Simulation summary

A V_{Ti} (q = 0) center (site 2 of 4) in ZnTi8Sb2 (No. 2) (33 atoms per supercell, pure elements as reference) was studied in GGA-PBEsol (remark: doubtful: it relaxed to a cell whose proportions differ from the given one's by over 8%), where its E_form equals 1.7 eV. Co3RhMn4 (100) (No. 139) (6.1 Å thick layer) was studied in HSE, where its DOS near EF (about ±0.2 eV) equals 0.281 states/eV per atom, its spin polarization around the Fermi energy equals 5.25 % and its maximum site-projected spin moment equals 4.069 Bohr magnetons. ordered Hf0.5Zr2.5Ru2 (110) (No. 123) (9.1 Å thick layer) was studied in GGA-PBEsol, where its DOS near EF (about ±0.2 eV) equals 0.774 states/eV per atom. TiHfGe (001) (No. 139) (7.4 Å thick layer) was studied in optPBE-vdW, where its DOS near EF (about ±0.2 eV) equals 1.104 states/eV per atom. Within GGA-PBEsol, Bi3PtBa (010) (No. 31) (6.5 Å thick layer) is found to have a DOS near EF (about ±0.2 eV) of 0.722 states/eV per atom. Nb (001) (No. 66) (4.8 Å thick layer) was studied in HSE12s+SOC, where its work function φ equals 4.5 eV. In experiments on Nb (bcc, Im-3m), the work function is 4.02 eV (single crystal, (001) face). CoIrTa4 (101) (No. 124) (9.8 Å thick layer) was studied in GGA-PBEsol, where its DOS near EF (about ±0.2 eV) equals 0.996 states/eV per atom. Within r²SCAN, a Mg_{Al} center (site 1 of 2) in D022 Al3V (substituted fraction x = 1/27) is found to have an a of 3.757 Å, a c-axis lattice parameter of 8.256 Å, an average bond length at the dopant site (12 nearest neighbors) of 2.772 Å and a ΔV/V (per-atom volumes) of 0.843 %. Within r²SCAN, Nb2Zr2C3 (No. 12) is found to have a mean atomic volume of 14 A^3/atom. Within HSE, Hg6SeTe5 (No. 3) is found to have a theoretical maximum bandgap in the neighbourhood of the Fermi energy of 1.324 eV and a theoretical highest occupied to lowest unoccupied eigenvalue gap of 1.324 eV. Within GGA-PBEsol, Ti4Mg2CN (No. 164) is found to have a c33 of 200.1 GPa, a c44 of 35.72 GPa, a Poisson's ratio (Hill) of 0.259, a longitudinal wave speed cL in a polycrystal of 7.120 km s⁻¹, a transverse sound velocity vt of the polycrystalline aggregate of 4.063 km s⁻¹ and a Debye temperature derived from elastic moduli of 548.0 K. CsKCdPb (Ama2) was studied in GGA-PBEsol, where its formation energy per atom equals -0.2 eV atom⁻¹. Within r²SCAN, Pd2ScMg2 (10-11) (No. 164) (12.7 Å thick layer) is found to have a surface formation energy of 1.1 J m-2. Cd substituting for Sn in α-PbO2-type SnO2 (Pbcn) (1 in 8) was studied in r²SCAN, where its substitution energy equals 5.8 eV. Within SCAN, a V_{Pt} (q = 0) center in Al3PtTa2 (No. 166) (24 atoms per supercell, pure elements as reference) (remark: doubtful: it includes the strain energy of another functional's geometry) is found to have an E_form of 4.1 eV. Mg3CdTi4N8 (P1) was studied in HSE (remark: doubtful: the cell and its end members may not have kept one structure), where its mixing enthalpy with respect to Pna21 CdTiN2 and Pna21 MgTiN2 equals 29.22 meV per atom. SnZr2La (001) (No. 63) (6.6 Å thick layer) was studied in GGA-PBEsol, where its surface formation energy equals 1.4 J m-2. A neutral Pb vacancy (site 2 of 2) in LiInPb2O6 (R3) (30-atom cell) was studied in HSE, where its theoretical maximum bandgap in the neighbourhood of the Fermi energy equals 0.232 eV, its theoretical highest occupied to lowest unoccupied eigenvalue gap equals 0.000 eV, its total spin moment per cell equals 4 Bohr magnetons and its maximum site-projected spin moment equals 0.751 Bohr magnetons. Within r²SCAN, AgTeO3 (No. 11) is found to have an a of 5.485 Å, a lattice parameter b of 7.414 Å, a c-axis lattice parameter of 6.939 Å and a β angle of the conventional unit cell of 101.4 °. The (110) surface of Ti2TaSn (P4/mmm) (7.2 Å film) was studied in r²SCAN, where its surface formation energy equals 1.7 J m-2. Within SevenNet-0 (machine-learned potential), Au5Cu2Ni2 (Imm2) is found to have a B0 of 153 GPa. Co3Fe3Mn (No. 160) was studied in GGA-PBEsol, where its lowest optical-branch frequency at the BZ center (negative for an imaginary mode) equals 67.27 cm^-1. Within WC, Ge substituting for Zn (site 1 of 8) in ZnS (P3m1) (1 in 24) (remark: doubtful: it includes the strain energy of another functional's geometry) is found to have a substitution energy of 2.1 eV. Within HSE12, Pd2Co5Fe (11-20) (No. 156) (3.8 Å thick layer) (remark: doubtful: the cells may be in different spin or electronic states, so their differences needn't come from the stated change) is found to have a total magnetic moment per atom of 1.8 μB per atom. AgCu3Sb4S8 (No. 6) was studied in PET-MAD-S 1.6 (machine-learned potential), where its B0 equals 41 GPa. Within HSE, PdScMg2 (110) (No. 216) (4.7 Å thick layer) (remark: doubtful: it includes the strain energy of another functional's geometry) is found to have a surface formation energy of 1.0 J m-2. Within rev-vdW-DF2, a Bi_{As} center (8-fold site) in NbAs2 (No. 12) (substituted fraction x = 1/24) is found to have a theoretical highest occupied to lowest unoccupied eigenvalue gap of 0.000 eV. Within GGA-PBEsol, the (010) surface of Ag2In5Sn (Cm) (4.8 Å film) (remark: doubtful) is found to have a DOS near EF (about ±0.2 eV) of 0.400 states/eV per atom. Within PBEsol+DMFT, weberite-type GaNiNa2F7 (remark: not the ground state) is found to have a highest long-lived on-site d-electron moment in the paramagnetic (PM) phase of 1.926 Bohr magnetons and a largest equal-time local magnetic moment of any d shell of 1.945 Bohr magnetons. Within r2SCAN+SOC, HfCuZn (P-62m) is found to have a DOS near EF (about ±0.2 eV) of 0.530 states/eV per atom. Within PET-MAD-S 1.6 (machine-learned potential), La5YP2S4 (P1) is found to have a B0 of 76 GPa. Within r2SCAN+D3(BJ)-ATM, a Zn_{In} center in Ga5InS6 (No. 156) (substituted fraction x = 1/4) is found to have a substitution energy of 0.9 eV.